Task: estimate the BLYP result for the (100) surface of CoB in Pnma (12.9 Å film).
Answer: E_vac − EF 4.16 eV

Task: estimate the AM05 result for the (100) surface of La2Bi in I4/mmm (9.3 Å film).
Answer: E_vac − EF 2.15 eV

Q: What does RPBE give for the neutral point defect V_As in Al2 As1 Sb1 in P-4m2, tetragonal (calculated in a cell of 32 atoms) (remark: doubtful)?
A: The net spin magnetisation per cell is 0.259 μB and the highest spin magnetic moment among all atomic sites is 0.008 μB.

Task: estimate the DFT (LDA) result for Ge1 Si1 W1 in I4mm, tetragonal.
Answer: mean density of states in a window of roughly ±0.2 eV centred on EF 0.169 states/eV per atom and mean Fermi velocity ⟨vF⟩ 4.879 10⁵ m/s